Computed values

- BrCs₃F₂ (P3̄m1): WC calculated band gap Eg 4.16 eV
- Al₂As₃Ga₄P₃ (P4̄m2), [100] axis strained uniaxially by +1.5%: DD-RSH-CAM calculated band gap Eg 1.93 eV
- antifluorite Li₂Te: DSH calculated band gap Eg 3.71 eV
- CdK₂O₄Pb (I4̄2m): r²SCAN calculated band gap Eg 1.36 eV
- Cs2Li2ZrSe4 (C222): CAM-B3LYP calculated band gap Eg 6.30 eV
- layered hexagonal MgMoN₂: B3PW91 calculated band gap Eg 1.71 eV
- β-NNb₂ (P3̄1m): optB88-vdW calculated band gap Eg 0.00 eV; vs experiment: NNb2 (hexagonal, P63/mmc): band gap = 0 eV (a metal, no gap)
- cubic NZr, [111] axis strained uniaxially by +1.5%: HSE06 calculated band gap Eg 0.00 eV; vs experiment: unstrained NZr (NaCl type, Fm-3m): band gap = 0 eV (a metal, no gap)
- Al₂GaInN₄ (P4̄2m), biaxially strained by +2.4% in the (110) plane: MN15 calculated band gap Eg 4.42 eV
- Ca₂O₇SrTi₂ (I4/mmm), lattice parameters set to Ca₂SrHf₂O₇ values: GGA-PBEsol calculated band gap Eg 1.57 eV
- LaO₄Sr (Cm), biaxially strained by +1.5% in the (100) plane: r²SCAN calculated band gap Eg 0.00 eV
- Al₂As₃Ga₂P (Amm2): r²SCAN calculated band gap Eg 1.49 eV